With r2SCAN-L, we obtain for TiAlV₂Pd₁₂ (space group I4/mmm) a magnetic moment of 0.14 μB per atom.